DFT (PBEsol) run on CsZnInBr5Cl (space group P1) finished: V/N = 35.3 Å^3/atom
DFT (PBEsol) run on Mg₂Sc₂Ag₃ (space group R3̄m), fixed Mg₂Sc₂Pt₃ cell finished: near-Fermi-level density of states (DOS, window half-width ≈ 0.2 eV) = 0.552 states/eV per atom
DFT (PBEsol) run on Au5Ag (space group Cmmm), +0.5% uniaxial strain along [010] finished: V/N = 16.9 Å^3/atom
DFT (r2SCAN) run on BaCa2FeO5 (space group Immm) finished: near-Fermi-level density of states (DOS, window half-width ≈ 0.4 eV) = 0.193 states/eV per atom, spin polarisation near the Fermi level = 79.45 %, frequency of the highest optical mode at Γ in the computed cell = 587.9 1/cm, largest local spin magnetic moment μ_spin = 3.340 μ_B
SOGGA run on Hf₄PtZn (space group P4/mmm) finished: formation energy from the elements = -0.47 eV atom⁻¹
r2SCAN+SOC run on WVN (space group P2/m) finished: near-Fermi-level density of states (DOS, window half-width ≈ 0.2 eV) = 0.478 states/eV per atom
DFT (PBEsol) run on In₃Ga₄P₄As₃ (space group R3m) finished: formation energy from the elements = -0.26 eV atom⁻¹
DFT (PBEsol) run on SrInSn (space group P6₃mc) finished: lowest optical phonon frequency at Γ (imaginary shown as negative) = 45.55 1/cm